{"formula": "Zr3Ti2O5", "sg": "C2/m", "xc": "r2SCAN", "average bond length from Ti to its 4 closest atoms [angstrom]": 2.165, "average bond length from Zr to its 4 closest atoms [angstrom]": 2.202}
{"formula": "C1 Hf1 N2 Ti3", "sg": "P1", "xc": "r2SCAN", "average bond length from Ti to its 4 closest atoms [angstrom]": 2.134}
{"formula": "O12 Si1 Ti5", "sg": "P1", "xc": "PBEsol", "average bond length from Ti to its 4 closest atoms [angstrom]": 1.808}
{"formula": "Hf1 N4 Se2 Ti3", "sg": "Cm", "xc": "r2SCAN", "average bond length from Ti to its 4 closest atoms [angstrom]": 2.017, "average bond length from Hf to its 4 closest atoms [angstrom]": 2.124}